In₂CuAgS₄ (space group I-42m, #121) / vdW-DF-cx (remark: doubtful: it includes the strain energy of another functional's geometry) / formation energy: -0.50 eV per atom